optB88-vdW gives NbAl5 (space group P6322) (+1.6% uniaxial deformation along [0001]) (remark: doubtful: the average over energy may be far from the value at the Fermi level itself, and can even change the other way) a density of states within about 0.4 eV of the Fermi energy of 0.511 states/eV per atom.
PBE gives Ag2CoSnO4 (space group C2/m) (ferromagnetic configuration) (remark: doubtful) a density of states within about 0.4 eV of the Fermi energy of 0.251 states/eV per atom and a near-E_F spin polarization of -72.24 %.
LDA gives V2TaNbO8 (space group C2/m) (+3% (100) biaxial strain, out-of-plane dimension fixed) a density of states within about 0.4 eV of the Fermi energy of 0.584 states/eV per atom, a near-E_F spin polarization of 76.13 %, a max. atomic spin moment m_s of 1.562 Bohr magnetons and an avg. in-plane stress (+ = tension) of 14.16 GPa.
TPSS gives Mo3W5N8 (space group C2/m) (uniaxial strain ∥ [001]: +2.4%, transverse dimensions constant) a density of states within about 0.4 eV of the Fermi energy of 0.466 states/eV per atom, an E(ε) − E(0) of 14.34 meV atom⁻¹ and a uniaxial tensile stress (negative in compression) of 19.06 GPa.
PBE gives Cu4SnSiO8 (space group P2/m) (-3% biaxial strain in the (001) plane) (remark: doubtful: the average over energy may be far from the value at the Fermi level itself, and can even change the other way) a density of states within about 0.4 eV of the Fermi energy of 0.549 states/eV per atom.
revTPSS gives Hf2VN3 (space group P21/m) (non-spin-polarized) a density of states within about 0.4 eV of the Fermi energy of 0.449 states/eV per atom.
PW91 predicts that MnTe (space group Fm-3m) (non-spin-polarized) has a density of states within about 0.4 eV of the Fermi energy of 2.499 states/eV per atom.
WC gives Pb3C2Ge (space group P3m1) (at p = 2 GPa) a density of states within about 0.4 eV of the Fermi energy of 0.242 states/eV per atom.
LDA predicts that ZrNb7N8 (space group C2/m) has a density of states within about 0.4 eV of the Fermi energy of 0.376 states/eV per atom.
LDA gives α-RhBi2 a density of states within about 0.4 eV of the Fermi energy of 0.361 states/eV per atom.
PBEsol predicts that CdNi3O4 (space group C2/m) (under +2.25% shear between [100] and [001]) has a density of states within about 0.4 eV of the Fermi energy of 0.353 states/eV per atom, a max. atomic spin moment m_s of 1.440 Bohr magnetons, an E(ε) − E(0) of 0.300 meV atom⁻¹ and a shear stress of 0.477 GPa.
PBE predicts that NiAgIn (space group P3m1) (in the NiCuIn lattice) has a density of states within about 0.4 eV of the Fermi energy of 0.451 states/eV per atom.
WC gives FeYAsS (space group P4/nmm) (alternating spin-up and spin-down (100) planes) a density of states within about 0.4 eV of the Fermi energy of 0.736 states/eV per atom and a max. atomic spin moment m_s of 1.916 Bohr magnetons.
r²SCAN gives Sb3AlB2P6 (space group Cm) (on the lattice of Ga3AlB2P6) a density of states within about 0.4 eV of the Fermi energy of 0.319 states/eV per atom.
PBEsol predicts that Co2Al5 (space group P63/mmc) (-3% biaxial strain in the (0001) plane) has a density of states within about 0.4 eV of the Fermi energy of 0.265 states/eV per atom, an E(ε) − E(0) of 23.78 meV atom⁻¹ and an avg. in-plane stress (+ = tension) of -9.885 GPa.
MS2 gives cubic BaPtAs a density of states within about 0.4 eV of the Fermi energy of 0.415 states/eV per atom.